DFT results

The etch step *OH + *OH → *O + H2O(g) (H2O forming from OH and a neighbouring OH; once the site has reacted with 2 HBr) on bare (100) surface of MgO (A_cell = 1.41 nm²) was studied in HSE06-D3(BJ)//r2SCAN+rVV10 (remark: the saddle covers only a later part of the step), where its calculated gap of the thin slab with its surface states (at the transition state) equals 3.88 eV.
The etch step (*N)SiF3 + FNO(g) → *N(NO) + SiF4(g) (FNO breaking the last Si-N back bond; once the site has reacted with 2 HF) on amorphous Si₃N₄ with F and NH surface densities of 4.3 and 4.3 nm⁻², respectively (Si site with initial Si-F bond lengths of 1.57, 1.58 and 1.58 Å and Si-N of 1.67 Å, cleavage of the 1.67 Å bond, 1.16 nm² surface cell) was studied in HSE06-D3(BJ)//r2SCAN+rVV10 (remark: its edge-sharing tetrahedra may be unusually reactive; one patch of a glass that a learned potential made; one site of one small amorphous model; the surface is metastable, as it has a lower form), where its calculated gap of the thin slab with its surface states (after the step, with any gaseous product gone) equals 4.19 eV, its highest occupied level of the slab (after the step, with any gaseous product gone, relative to vacuum) equals -7.17 eV and its lowest unoccupied level of the slab (after the step, with any gaseous product gone, relative to vacuum) equals -2.98 eV.
Within HSE06-D3(BJ)//r2SCAN+rVV10, the etch step (*O)3SiCl + HF(g) + H2O(g) → (*O)2SiClF + *OH + H2O(g) (HF breaking the Si-O back bond, with H2O as the proton's relay) on α-cristobalite SiO₂(101) surface with 4.9 single silanols/nm² (A_cell = 1.63 nm²) is found to have a calculated gap of the thin slab with its surface states (before the step) of 7.70 eV, a highest occupied level of the slab (before the step, relative to vacuum) of -9.13 eV, a lowest unoccupied level of the slab (before the step, relative to vacuum) of -1.43 eV, a calculated gap of the thin slab with its surface states (at the transition state) of 5.96 eV, a calculated gap of the thin slab with its surface states (after the step, with any gaseous product gone) of 7.57 eV and a highest occupied level of the slab (after the step, with any gaseous product gone, relative to vacuum) of -8.98 eV.
Within HSE06-D3(BJ)//r2SCAN+rVV10, the etch step *Ga + *OH + HF(g) → *Ga-F + H2O(g) (HF turning OH into H2O) on GaN(10-10) surface with one OH on every surface Ga atom and one H on every surface N atom (A_cell = 0.99 nm²) is found to have a calculated gap of the thin slab with its surface states (before the step) of 3.84 eV, a highest occupied level of the slab (before the step, relative to vacuum) of -7.14 eV, a lowest unoccupied level of the slab (before the step, relative to vacuum) of -3.30 eV, a calculated gap of the thin slab with its surface states (at the transition state) of 3.84 eV, a calculated gap of the thin slab with its surface states (after the step, with any gaseous product gone) of 3.84 eV and a highest occupied level of the slab (after the step, with any gaseous product gone, relative to vacuum) of -7.41 eV.
Within HSE06-D3(BJ)//r2SCAN+rVV10, the etch step (*Ge)(*GeH)(*Si)Si(OH) + HF(g) + H2O(g) → (*Ge)(*GeH)(*Si)SiF + H2O(g) + H2O(g) (HF replacing OH, with H2O as the proton's relay) on Si0.5Ge0.5(100), with OH on each dimer's Si and H on its Ge, on alternate sides of the row (at the Si that starts bonded to O at 1.66, Si at 2.36, Ge at 2.40 and Ge at 2.47 Å, whose 1.66 Å bond breaks, 1.22 nm² cell) (remark: its k-points omit Γ, so the gap may be too wide; one random arrangement of the alloy; the saddle covers only part of the step) is found to have a calculated gap of the thin slab with its surface states (at the transition state) of 1.85 eV.
The reaction Hf(NMe2)4 → Hf(NMe2)3* + NMe2* (dissociative adsorption) on unfunctionalized a-HfO₂ (A_cell = 1.19 nm²) was studied in HSE06-D3(BJ)//r2SCAN+rVV10 (remark: one patch of a glass that a learned potential made; the saddle covers only a later part of the step; the saddle may be that of another motion), where its calculated gap of the thin slab with its surface states (at the transition state) equals 4.04 eV.
Within HSE06-D3(BJ)//r2SCAN+rVV10, a neutral Sn atom on Si's site in clean Si(001)-2×1, with its top layer of P (2.36 nm² cell) (remark: its k-points omit Γ, so the gap may be too wide) is found to have a calculated gap of the thin slab with its surface states (with Sn in the second atomic layer) of 1.63 eV, a highest occupied level of the slab (with Sn in the second atomic layer, relative to vacuum) of -6.08 eV, a lowest unoccupied level of the slab (with Sn in the second atomic layer, relative to vacuum) of -4.45 eV, a calculated gap of the thin slab with its surface states (with Sn in the third atomic layer (between the dimer rows)) of 1.60 eV, a highest occupied level of the slab (with Sn in the third atomic layer (between the dimer rows), relative to vacuum) of -6.07 eV and a lowest unoccupied level of the slab (with Sn in the third atomic layer (between the dimer rows), relative to vacuum) of -4.47 eV.
The etch step (*Si)GeH3 + H(g) → *Si• + GeH4(g) (H• breaking the last Ge-Si back bond, from the Ge side) on Si(111), with one H on each top Si atom (1.15 nm² cell) was studied in HSE06-D3(BJ)//r2SCAN+rVV10 (remark: its k-points omit Γ, so the gap may be too wide), where its calculated gap of the thin slab with its surface states (before the step) equals 1.85 eV, its highest occupied level of the slab (before the step, relative to vacuum) equals -5.29 eV, its lowest unoccupied level of the slab (before the step, relative to vacuum) equals -3.43 eV, its calculated gap of the thin slab with its surface states (after the step, with any gaseous product gone) equals 1.50 eV, its highest occupied level of the slab (after the step, with any gaseous product gone, relative to vacuum) equals -5.30 eV and its lowest unoccupied level of the slab (after the step, with any gaseous product gone, relative to vacuum) equals -3.79 eV.